HSE06 (relaxed in HSE06) predicts that interstitial O in amorphous In-Zn oxide (In:Zn = 1:1) (at a site where it rests at charge 0 as a peroxide ion, with O bonded to Zn at 2.16 Å, In at 2.18 Å, In at 2.30 Å, and O bonded to Zn at 2.16 Å, In at 2.16 Å, In at 2.39 Å) (remark: a learned potential made the glass; not checked against measurements, and a related check on crystals missed; one site in one model; a lower form of another sort isn't counted) has an effective Hubbard correlation energy U of the defect of -1.21 eV.